DFT results

| Formula | System | Theory | Remark | Bond length averaged over the stretching bonds [Å] |
|---|---|---|---|---|
| OH-terminated α-cristobalite SiO2(101) with 4.9 single Si-OH groups per nm² | band of the Si-O stretch of OH bonded to Hf and Si (mixed with the bend of OH bonded to Si; motion of the slab's own bonds; one mode per cell) at the reacting site after the step O-HfCl3* + Me2NNH2 → O-HfCl2(NHNMe2)* + HCl (earlier: HfCl4 binds at O-H and loses Cl as HCl), simulation cell of 1.6 nm² | rev-vdW-DF2 | the product may have lower forms | 1.678 |